According to r2SCAN+rVV10, the reaction O-Cu(hfac)* + N2H4 → O-Cu(NHNH2)* + Hhfac (co-reactant's ligand exchange; following O-H* + Cu(hfac)2 → O-Cu(hfac)* + Hhfac; the grafted Cu is bonded to one O of the surface) on α-cristobalite SiO2(101) surface with a single-silanol density of 4.9 nm⁻² (1.63 nm² simulation cell) has a net charge of the reacting Cu atom from Bader analysis of the transition state of 0.99 e and a net charge of the reacting N atom from Bader analysis of the transition state of -0.69 e.
At the level of a collision-limit estimate on ωB97M(2)//PBE0-D3(BJ), the gas-phase reaction Lu(OMe)3 → Lu(OMe)2 + OMe (remark: not checked against measurements) shows an upper-bound log10 k(p→∞) at 200 °C, with k in s⁻¹ of -29.1, an upper-bound log10 k(p→∞) at 300 °C, with k in s⁻¹ of -20.8 and an upper-bound log10 k(p→∞) at 400 °C, with k in s⁻¹ of -14.9.
At the HSE06 level, Ba substituting for Al (Ba_{Al}) in Al4Sb3As in P-43m (ordered alloy) shows a nearest-neighbour Ba–As distance, charge state +1 of 2.96 Å, a Δr(Ba) from the lattice site, q = +1 of 1.01 Å, a nearest-neighbour Ba–As distance, charge state 0 of 2.97 Å, a Δr(Ba) from the lattice site, q = 0 of 0.94 Å, a nearest-neighbour Ba–As distance, charge state -1 of 3.04 Å and a Δr(Ba) from the lattice site, q = -1 of 0.87 Å.
According to PBE0-D3(BJ)//ωB97X-D3(BJ), the reaction HfCl4(g) + Si2Cl6(g) → Hf(SiCl3)Cl3(g) + SiCl4(g) (remark: not checked against measurements) has a Δ‡H at 298 K (singlet PES, referenced to separated reactants) of 173.2 kJ/mol.
At the rev-vdW-DF2//r2SCAN+rVV10 level, the reaction Sn(tfac)2* + 2 F* → Sn vacancy + SnF2(tfac)2(g) (tfac = trifluoroacetylacetonate) at a top Sn atom (originally bonded to 5 O and 1 F) on fluorinated rutile SnO2(110), with 9.3 F per nm² (1.29 nm² cell) (remark: not checked against measurements; a state may be metastable; sensitive to the slab's thickness) shows an energy cost of releasing the etch product from the surface into the gas phase of 1.97 eV.
At the HSE06 on r2SCAN geometries level, an O atom (neighbours Zn at 1.97 Å (which has 4 O), In at 2.09 Å (6 O), In at 2.22 Å (4 O), In at 2.33 Å (6 O); 3.73 Å from the defect) at an O vacancy holding one H (charge -1; as H on metal; the missing O was bonded to 3 In and 1 Ga; nearest metals In at 2.0 Å, Ga at 2.1 Å, In at 2.2 Å, In at 2.2 Å and Zn at 3.3 Å) in amorphous indium gallium zinc oxide with an atomic ratio of In:Ga:Zn = 3:1:2 (remark: such values missed their lab check; a learned potential made the glass; it may ionize in a larger cell; metals trap two of the electrons, and in HSE06 such forms are almost never as stable as charge +1) shows a C_Q(¹⁷O) of 2.94 MHz and an asymmetry parameter of the nuclear quadrupole interaction of 0.60.
At the r2SCAN+rVV10 with HSE06 band edges level, interstitial Ti in zinc-blende CdTe in F-43m (in the growth that favours it most, with chemical potentials relative to the elements of -0.69 eV for Ti) (remark: a lower state may be missing; the defect may not keep this charge in a larger cell; an unsure finite-size correction; not checked against measurements) shows a formation energy at the VBM for charge state +4 of -0.17 eV.
According to optB88-vdW//rev-vdW-DF2, ZrHCp2Cl adsorbed on Al-terminated D023-ZrAl3(110) (remark: the same calculation in rev-vdW-DF2 missed its lab check; some starts fell apart, so it may be short-lived) has a formation energy ΔEf with respect to solid zirconium and gaseous CH4, HCl and H2 of 6.10 eV.
At the ωB97M-V/SMD//B3LYP-D4 level, the aqueous cleavage of the Ge-O bond of Ge(OH)-OGeOH (a cluster model of GeO) by OH⁻ (3 further explicit waters, etchant at 1 mol/L, associative path) (remark: this method missed its lab check) shows an electronic energy of the post-reactive complex measured from the reactants at infinite separation of -121.6 kJ/mol.
At the rev-vdW-DF2 level, the band of the bend of CH bonded to two C and Ru (mixed with the bend of CH bonded to two C and two Ru; the 2nd highest in wavenumber of 6 such; one mode per cell) at the reacting site before the step C5H5* → C5H4* + H* (earlier: Cp is adsorbed alone) on adsorbate-free Ru(0001) (slab model with a cell area of 1.0 nm²) (remark: not checked against measurements) shows an infrared intensity per cell for polarization perpendicular to the surface of 0.0 km/mol.
According to RPBE, Al substituting for W at the (103)[010] symmetric tilt grain boundary in C11b WSi2 (one solute atom per 1.00 nm²) (remark: not checked against measurements) has a solute segregation energy to the energetically preferred site from a substitutional site in bulk WSi2 (negative if bound) of -0.90 eV.
At the r²SCAN level, BeSe in F-43m (in tension along [110], other stresses relaxed) shows a volumetric strain at a tensile strain of 1% of 0.6 %, a volumetric strain at a tensile strain of 2.5% of 1.5 %, a volumetric strain at a tensile strain of 5% of 2.8 %, a volumetric strain at a tensile strain of 7.5% of 4.1 %, a volumetric strain at a tensile strain of 10% of 5.3 % and a volumetric strain at a tensile strain of 12.5% of 6.5 %.
According to HSE06, the F_O defect in a-Ga-Zn-O (Ga/Zn = 5/1) (O site, first coordination shell in the undefected structure: 3 Ga at 1.84, 1.88, 1.90 Å) (remark: a learned potential made the glass; not checked against measurements; one site in one model) has a Fermi level, counted upwards from the conduction band minimum, at which the ion takes two electrons and parts into a neutral O vacancy and a distant ion (charge +1) of 0.19 eV.
According to harmonic transition-state theory on r2SCAN+rVV10//rev-vdW-DF2, the reaction AlH(acac)* → AlH* + acac* on Al/Cu-terminated θ-CuAl2(101) (acac: acetylacetonate) (remark: the same calculation in rev-vdW-DF2 missed its lab check on barriers) has a 200 °C forward rate constant, log10(k/s⁻¹) of 1.3, a 300 °C forward rate constant, log10(k/s⁻¹) of 3.7, a 400 °C forward rate constant, log10(k/s⁻¹) of 5.5 and a 300 °C reverse rate constant per site at unit coverages, log10(k/s⁻¹) of 7.9.
According to r²SCAN, an O self-interstitial neighboring Ti substituting for Hf (O_{i}–Ti_{Hf}) in monoclinic hafnium dioxide in P21/c (charge +1, C1 symmetry, local vibrational mode: the only one, mainly a stretch of O-O) has a normalised kinetic energy distribution (KED) weight in the mode for a neighbouring O atom 1.39 Å away from the defect's O of 0.52 and a fraction of the mode's kinetic energy localized on the defect's O atom of 0.46.
At the PBEsol level, a single Ge atom adsorbed on Ag(100) (remark: the same calculation in r2SCAN+rVV10 missed its lab check on barriers) shows a minimum activation energy for surface diffusion by hopping of 0.788 eV and a surface exchange barrier of 0.599 eV.